GGA-PBEsol predicts that trigonal tellurium(10-11) [P3₁21] (slab thickness = 9.5 Å) has a work function of 4.37 eV. When Te (P3121) is measured, the work function is 4.7 eV (polycrystal, preferred literature value).

PET-OMat-S (machine-learned potential) gives monoclinic ordered Sc₁.₅Al₁.₅BN₄ [Pm] a highest zone-centre vibration of the computed cell of 1025 cm⁻¹.

r²SCAN predicts that monoclinic TiTaS₂Se₂ [C2/m] (remark: doubtful: it includes the strain energy of another functional's geometry) has an energy of formation of -1.23 eV per atom.

GGA-PBEsol gives CsRbMg2Br3I3 [P-6m2] (remark: doubtful) a hole mass (harmonic mean over directions) of 0.677 m_e.

RPBE gives tetragonal WTeMo₂O₁₂ [P4] a volume of 14.0 Å³ per atom.

PBE+D3(BJ) predicts that CdAsTe3 [C2/m] has a calculated band gap of 0.00 eV.

HSE gives a neutral vacant N site (Va_N) (site 2 of 2) in phenacite-type germanium(IV) nitride (supercell of 28 atoms) (remark: doubtful) a net spin moment of the cell of 0.250 μB and a largest spin moment on one atom of 0.036 μB.

GGA-PBEsol predicts that a neutral Ni-on-Si antisite (Ni_Si) (next to 2 Ir, 4 Ni and 6 Si) in orthorhombic iridium nickel silicide IrNiSi₂ [Pmm2] (supercell of 32 atoms) has a density of states within about 0.4 eV of the Fermi level of 0.389 states/eV per atom.